[r2SCAN] Y5Si3C [P63/mcm, no. 193]: optical reflectivity R at 450 nm = 42 %, optical reflectivity R at 550 nm = 48 %, optical reflectivity R at 633 nm = 41 %, optical reflectivity R at 650 nm = 41 %
[r2SCAN] BaPt6Si4 [P1, no. 1]: optical reflectivity R at 450 nm = 45 %, optical reflectivity R at 550 nm = 47 %, optical reflectivity R at 633 nm = 52 %, optical reflectivity R at 650 nm = 53 %
[r2SCAN] Pd6Au5Sb [Immm, no. 71]: optical reflectivity R at 450 nm = 51 %, optical reflectivity R at 550 nm = 58 %, optical reflectivity R at 633 nm = 63 %, optical reflectivity R at 650 nm = 64 %
[r2SCAN] TiV2Ni [P4mm, no. 99]: optical reflectivity R at 450 nm = 53 %, optical reflectivity R at 550 nm = 56 %, optical reflectivity R at 633 nm = 62 %, optical reflectivity R at 650 nm = 62 %
[r2SCAN] ZrCuSn2 [P4/nmm, no. 129]: optical reflectivity R at 450 nm = 55 %, optical reflectivity R at 550 nm = 54 %, optical reflectivity R at 633 nm = 54 %, optical reflectivity R at 650 nm = 54 %
[r2SCAN] ordered Hf0.5Zr0.5Ru [Fm-3m, no. 225]: optical reflectivity R at 450 nm = 47 %, optical reflectivity R at 550 nm = 50 %, optical reflectivity R at 633 nm = 54 %, optical reflectivity R at 650 nm = 54 %
[r2SCAN] IrZnSn [P4/nmm, no. 129]: optical reflectivity R at 450 nm = 45 %, optical reflectivity R at 550 nm = 45 %, optical reflectivity R at 633 nm = 43 %, optical reflectivity R at 650 nm = 43 %
[r2SCAN] MgRhTe [F-43m, no. 216]: optical reflectivity R at 450 nm = 26 %, optical reflectivity R at 550 nm = 24 %, optical reflectivity R at 633 nm = 26 %, optical reflectivity R at 650 nm = 25 %
[r2SCAN+rVV10] La5SiTe4 [I4/m, no. 87]: optical reflectivity R at 450 nm = 26 %, optical reflectivity R at 550 nm = 25 %, optical reflectivity R at 633 nm = 24 %, optical reflectivity R at 650 nm = 25 %
[r2SCAN+rVV10] Y2ScSb3 [C2/m]: optical reflectivity R at 450 nm = 40 %, optical reflectivity R at 550 nm = 41 %, optical reflectivity R at 633 nm = 41 %, optical reflectivity R at 650 nm = 42 %
[r2SCAN] Sr2IrCuGa4 [Amm2, no. 38]: optical reflectivity R at 450 nm = 41 %, optical reflectivity R at 550 nm = 52 %, optical reflectivity R at 633 nm = 62 %, optical reflectivity R at 650 nm = 63 %
[r2SCAN] TiNb2Pd8 [C2/m, no. 12]: optical reflectivity R at 450 nm = 57 %, optical reflectivity R at 550 nm = 57 %, optical reflectivity R at 633 nm = 58 %, optical reflectivity R at 650 nm = 57 %
[r2SCAN] HfNb2Ge2 [P4/mbm, no. 127]: optical reflectivity R at 450 nm = 48 %, optical reflectivity R at 550 nm = 51 %, optical reflectivity R at 633 nm = 53 %, optical reflectivity R at 650 nm = 53 %
[r2SCAN] CaV2As2 [I4/mmm, no. 139]: optical reflectivity R at 450 nm = 42 %, optical reflectivity R at 550 nm = 39 %, optical reflectivity R at 633 nm = 40 %, optical reflectivity R at 650 nm = 41 %
[r2SCAN+rVV10] SrLa2P [R-3m, no. 166]: optical reflectivity R at 450 nm = 20 %, optical reflectivity R at 550 nm = 28 %, optical reflectivity R at 633 nm = 42 %, optical reflectivity R at 650 nm = 45 %
[r2SCAN] Mg2TaPd8 [C2/m, no. 12]: optical reflectivity R at 450 nm = 62 %, optical reflectivity R at 550 nm = 59 %, optical reflectivity R at 633 nm = 59 %, optical reflectivity R at 650 nm = 58 %